Calculated properties

Compound	Symmetry	System	Theory	Remark	Result
the transition state of the gas-phase protolysis SiHCl3 + CH3SH → SiCl3SCH3 + H2	-	singlet path	ωB97X-D3(BJ)	-	forming H-H bond distance 1.15 Å; Mayer bond order for the newly forming hydrogen–hydrogen bond 0.27
β-silicon nitride	P63/m	titanium substituting for silicon complexed with phosphorus substituting for silicon, in its lowest form at each charge	r2SCAN	not checked against measurements	(0/−2) level relative to the valence band maximum 3.70 eV; linear pressure coefficient of ε(0/-2) − E_VBM 17 meV/GPa; d(EC − ET)/dp, 0/-2 level -3 meV/GPa
clean (11-20)-oriented GaN surface	-	reaction PH3(g) → PH2* + H* (dissociative adsorption; PH2 goes to the Ga atom and H to the N atom) at two bonded surface atoms (bare Ga and bare N), 1.14 nm² cell	r2SCAN+rVV10	-	transition-state shift in the cell's outward dipole with respect to the surface before the reaction step 0.24 e Å; dipole change Δp along the outward normal, adsorbed products vs. surface before the step -0.13 e Å
fluorinated w-ZnO(10-10), 11.9 F nm⁻²	-	F atom (bonded to 2 Zn of the surface) of reacted XeF2 (split into FXe (on O) and F (on Zn)), coverage 0.75 per nm²	r2SCAN+rVV10	the surface is metastable, as it has a lower form; other products may be lower	fluorine–zinc bond distance to the surface 2.08 Å; height above the topmost non-hydrogen atom of the adsorbate-free surface -2.7 Å